DFT results

Formula; Space group; Functional; Remark; Highest phonon wavenumber at q = 0 (without LO–TO splitting) [cm-1]
Ir3Fe3Cu2; Cmmm; PBEsol; without LO-TO splitting; 272
YbB12; Fm-3m; PET-OMat-S (machine-learned potential); without LO-TO splitting; 1057